Calculated properties

According to WC, BaBiLi in #129 (remark: doubtful: it includes the strain energy of another functional's geometry) has a formation enthalpy of -0.95 eV/atom. According to LDA, LaSiZn(100) in #119 (6.3 Å thick layer) (remark: doubtful: it includes the strain energy of another functional's geometry) has a surface energy per unit area of 1.42 J m⁻². According to PET-MAD-S 1.6 (machine-learned potential), the neutral point defect Vac_Ta (site 3 of 3) in C8Ta5Zr3 in #12 (48-atom supercell, referenced to the pure elements) has an E_form of 6.99 eV. At the HSE06 level, the point defect Sc_Ta in PdTa in #129 (1-in-16 replacement) shows a substitution energy E_sub of -0.82 eV.